First-principles data

1. LaMg₁₁Rh (space group C2/m): DFT (r2SCAN) volume 22.6 Å³ per atom